crystal & symmetry & system & theory & remark & result \\
\hline
LaSc₂Al₃ & #123 & (110) facet, thickness t = 7.3 Å & DFT-LDA & - & mean density of states in a window of roughly ±0.2 eV centred on EF 1.079 states/eV per atom \\
Mn₃Pd₇ & #12 & (100) facet, thickness t = 20.3 Å & r²SCAN & not the ground state & mean density of states in a window of roughly ±0.2 eV centred on EF 0.567 states/eV per atom; spin polarization around the Fermi energy -27.16 %; maximum atom-resolved spin moment 4.287 Bohr magnetons \\
CaLa2Zn & Immm & - & r2SCAN+SOC & - & mean density of states in a window of roughly ±0.2 eV centred on EF 0.901 states/eV per atom; average electron speed at the Fermi level 3.321 10⁵ m/s \\
Nb4V2Mo3 & P-3m1 & (10-10) surface, 11.6 Å film & HSE & - & mean density of states in a window of roughly ±0.2 eV centred on EF 0.764 states/eV per atom \\
Rh₃Co₇ & #38 & (110) facet, thickness t = 3.9 Å & r²SCAN & - & mean density of states in a window of roughly ±0.2 eV centred on EF 0.743 states/eV per atom; spin polarization around the Fermi energy -47.33 %; maximum atom-resolved spin moment 2.206 Bohr magnetons \\
Co₂AsTe₂ & #194 & ultrathin sheet, 2 monolayers & r2SCAN+D3(BJ) & - & mean density of states in a window of roughly ±0.2 eV centred on EF 0.440 states/eV per atom \\
Hf2VC3 & I4/mmm & (110) surface, 9.0 Å film & r²SCAN & - & mean density of states in a window of roughly ±0.2 eV centred on EF 0.279 states/eV per atom \\
ScAu4 & I4/m & - & optB86b-vdW & - & mean density of states in a window of roughly ±0.2 eV centred on EF 0.289 states/eV per atom \\
Ta₂RuCoSi₂ & #166 & - & BEEF-vdW & - & mean density of states in a window of roughly ±0.2 eV centred on EF 0.816 states/eV per atom \\
Ti₂PdNi₂ & #127 & - & TM & - & mean density of states in a window of roughly ±0.2 eV centred on EF 0.573 states/eV per atom \\
MnFeCoNi & #156 & (11-20) facet, thickness t = 3.7 Å & r²SCAN & - & mean density of states in a window of roughly ±0.2 eV centred on EF 0.587 states/eV per atom; spin polarization around the Fermi energy -45.05 %; maximum atom-resolved spin moment 4.150 Bohr magnetons \\
Co3PdNi & Cmcm & - & MS-B86bl & - & mean density of states in a window of roughly ±0.2 eV centred on EF 0.746 states/eV per atom; spin polarization around the Fermi energy -59.99 %; maximum atom-resolved spin moment 1.906 Bohr magnetons \\
NiAs-type titanium monosulphide & - & (11-20) facet, thickness t = 8.0 Å & AM05 & - & mean density of states in a window of roughly ±0.2 eV centred on EF 0.842 states/eV per atom \\
ZrNi₂Si₂ & #129 & (100) facet, thickness t = 7.6 Å & GGA-PBEsol & - & mean density of states in a window of roughly ±0.2 eV centred on EF 0.608 states/eV per atom \\
ZrNiCuAl & #187 & (11-20) facet, thickness t = 4.1 Å & GGA-PBEsol & - & mean density of states in a window of roughly ±0.2 eV centred on EF 0.750 states/eV per atom \\
In₂Al & #70 & (010) facet, thickness t = 7.2 Å & vdW-DF & - & mean density of states in a window of roughly ±0.2 eV centred on EF 0.527 states/eV per atom \\